Computed values

We ran r²SCAN on the delafossite AgInO$_2$(01$\bar{1}$5) surface (outermost layer half a plane of Ag, subsurface O, from the bulk band edges) and found that its electron affinity χ is 4.46 eV.

We ran HSE on the (100) surface of Ni3GeS4 [C2] (ending in S over S and 2 Ni, from the bulk band edges) and found that its electron affinity χ is 5.02 eV.

We ran HSE on the monoclinic Cs$_2$Cr(SO$_4$)$_2$·6H$_2$O(010) surface [#14] (outermost layer O, subsurface H, from the bulk band edges) and found that its electron affinity χ is 1.13 eV.

We ran r2SCAN+U on the orthorhombic Co1 O5 Sn2(001) surface [#63] (outermost layer CoO, subsurface O, from the bulk band edges) and found that its electron affinity χ is 3.88 eV.

We ran HSE on the (0001) surface of calcite CaCO3 [R-3c] (ending in half a plane of Ca over CO3, from the bulk band edges) and found that its electron affinity χ is -0.42 eV.

When the monoclinic Ba5 Br6 O4 Si1(110) surface [#15] (outermost layer half a plane of Br, subsurface Br and Ba, from the bulk band edges) is calculated with r2SCAN+rVV10, the electron affinity χ is 1.09 eV.

We ran HSE on the (100) surface plane of krauskopfite (BaSi$_2$O$_4$(OH)$_2$·2H$_2$O) (outermost layer H, subsurface half a plane of O$_2$H$_2$ and OH, from the bulk band edges) and found that its electron affinity χ is 0.70 eV.

When the monoclinic Ag2 F6 Ni1 Sr1(001) surface [#14] (outermost layer F, subsurface 2 Ag, from the bulk band edges) is calculated with r2SCAN+U, the electron affinity χ is 3.99 eV.